Calculated properties

Calculations on α-HgS with r²SCANh yield a theoretical widest gap near the Fermi level of 2.286 eV and a theoretical gap between filled and empty levels of 2.286 eV. In experiments on it, the band gap is 2.0 eV (red form).
With HSE06, we obtain for a neutral Ru vacancy (next to 6 Ru and 8 Ti) in Ti5Ru8Al3 (P2/m) (32-atom cell, from the pure elements) (remark: doubtful: it includes the strain energy of another functional's geometry) a defect formation energy of 3.8 eV.
With HSE06, we obtain for SnCd<sub>3</sub>Se<sub>4</sub> (P4/mmm) a density of states within about 0.4 eV of the Fermi level of 0.098 states/eV per atom.
Calculations on a neutral Sn-on-Mg antisite in Mg3RuRh2Sn3 (P-62m) (27-atom cell) with BEEF-vdW yield a density of states within about 0.4 eV of the Fermi level of 0.461 states/eV per atom.
Calculations on a (11-20)-oriented surface of AlGaNP (P3m1) (slab thickness = 5.2 Å) with WC (remark: doubtful: it includes the strain energy of another functional's geometry) yield a surface energy of 0.8 J/m2.
With r2SCAN, we obtain for a Na substitutional on Ba (NaBa) (site 2 of 2) in 9R-RuBaO<sub>3</sub> (R-3m) (1-in-6 replacement) a substitution energy of 3.7 eV.
Calculations on a (1 1 0)-oriented surface of Zn<sub>3</sub>Pd<sub>2</sub>Sr<sub>2</sub> (C2/m) (slab thickness = 11.4 Å) with r²SCAN+D3(BJ)-ATM yield a surface energy of 1.2 J/m2.
With r2SCAN, we obtain for a slab cut parallel to the (101) plane of AgSr<sub>2</sub> (film thickness ~10 Å) a work function of 2.5 eV.
With TM, we obtain for CoCu<sub>9</sub>Sb<sub>2</sub> (P-3m1) a spin polarisation near the Fermi level of -46.70 % and a largest spin moment on one atom of 1.487 μB.
Calculations on a (1 1 0)-oriented surface of ordered Hf<sub>0.5</sub>Ti<sub>0.5</sub>Si<sub>2</sub> (F222) (slab thickness = 8.4 Å) with PBEsol yield a mean distance to the nearest neighbour of 2.534 Å, a distance between the film's outermost nuclei of 7.546 Å and a shortest distance between two atoms of 2.468 Å.
Calculations on a (1 1 0)-oriented surface of Ga<sub>3</sub>RhSc<sub>4</sub> (P4/mmm) (slab thickness = 4.7 Å) with PBEsol yield a surface energy of 1.4 J/m2.
Calculations on a (1 1 1)-oriented surface of L12 Al<sub>3</sub>Tm (slab thickness = 4.8 Å) with PBEsol yield a mean distance to the nearest neighbour of 2.826 Å, a distance between the film's outermost nuclei of 3.310 Å and a shortest distance between two atoms of 2.765 Å.
Calculations on a neutral Cr vacancy in CrPt3 (I4/mmm) (32-atom cell, Cr-rich) with r2SCAN (remark: doubtful: it includes the strain energy of another functional's geometry) yield a defect formation energy of 2.2 eV.
With PBEsol, we obtain for ordered Cd<sub>0.5</sub>Zn<sub>0.5</sub>Te (Pmc2<sub>1</sub>) an energy of formation of -0.4 eV/atom.
With PET-OMat-S (machine-learned potential), we obtain for an As substitutional on Ge (AsGe) (site 1 of 3) in ordered Si<sub>0.5</sub>Ge<sub>0.5</sub> (P-6m2) (1-in-24 replacement) a substitution energy of 0.2 eV.
Calculations on a Ta substitutional on Mg (TaMg) in pseudobrookite Ti<sub>2</sub>MgO<sub>5</sub> (1-in-6 replacement) with PBEsol yield a substitution energy of 1.6 eV.
Calculations on a neutral La interstitial in La2Ag4ZnAl3 (C222) (30-atom cell) with PBEsol yield a density of states within about 0.4 eV of the Fermi level of 0.571 states/eV per atom.
Calculations on a slab cut parallel to the (100) plane of InZnAu<sub>4</sub>Sr (t ≈ 7 Å, outermost Au atoms replaced with Cu) with r2SCAN yield a work function of 4.0 eV.
Calculations on the (100) surface of Ba2Au2Sn (Immm) (4.8 Å film) with r2SCAN yield an electron affinity of 2.4 eV.
Calculations on the (100) surface of CaZn2AlSi (I-4m2) (6.0 Å film) with rev-vdW-DF2 yield a work function of 4.2 eV.
Calculations on the (11-20) surface of CuInSn (R-3m) (6.7 Å film) with HSE06 yield a theoretical band gap of 0.0 eV.
Calculations on MnCrPt6 (P4/mmm) with PBEsol+DMFT yield a largest lasting moment of a d shell in the paramagnet of 3.849 μB and a largest instantaneous moment of a d shell of 3.964 μB.
Calculations on a (11-20)-oriented surface of ZnSe (R3m) (slab thickness = 4.0 Å) with HSE06 yield an ionization energy of 6.6 eV. When ZnSe (F-43m) is measured, the ionisation energy is 6.76 eV.
Calculations on a slab cut parallel to the (100) plane of Pt<sub>4</sub>Rh<sub>4</sub>Ru (slab thickness of about 8 Å, indexed in the ordered cell, Pt atoms nearest the surface replaced with Ni) with r2SCAN yield a density of states within about 0.2 eV of the Fermi level of 1.473 states/eV per atom.
With MS-PBEl, we obtain for CrFePd3Pt3 (Amm2) a net moment of 1.0 μB/atom.
Calculations on an Au substitutional on In (AuIn) in rhombohedral In<sub>2</sub>O<sub>3</sub> (3.57% Au doping) with HSE06 yield a lattice constant a of 5.494 Å, a lattice constant c of 14.57 Å, a mean distance from the doped site to its 6 nearest neighbours of 2.209 Å and a change in volume per atom of 0.102 %.
With HSE06, we obtain for a neutral Sb vacancy in La2YSb2 (P4/mbm) (30-atom cell, from the pure elements) (remark: doubtful: it includes the strain energy of another functional's geometry) a defect formation energy of 4.0 eV.
Calculations on Cu<sub>6</sub>Pt<sub>5</sub>Pd<sub>3</sub>Co<sub>2</sub> (P1) with PBEsol yield a density of states within about 0.4 eV of the Fermi level of 0.903 states/eV per atom, a spin polarisation near the Fermi level of -29.55 % and a largest spin moment on one atom of 1.796 μB.
Calculations on Pd3Sn2S2 (I213) with PBEsol yield a density of states within about 0.4 eV of the Fermi level of 0.371 states/eV per atom.
With LDA, we obtain for a slab cut parallel to the (010) plane of Ag<sub>2</sub>FeLa<sub>5</sub> (slab thickness of about 12 Å, indexed in the ordered cell, La atoms nearest the surface replaced with Ce) a work function of 3.3 eV.
With PBEsol, we obtain for a La substitutional on Sr (LaSr) in Al<sub>4</sub>AgPt<sub>3</sub>Sr<sub>2</sub> (P-4m2) (1-in-8 replacement) a density of states within about 0.4 eV of the Fermi level of 0.571 states/eV per atom.
Calculations on ordered Sn<sub>2</sub>CdTe<sub>2.5</sub>S<sub>0.5</sub> (Cmmm) with r2SCAN yield a mean distance from Te to its 6 nearest neighbours of 3.143 Å.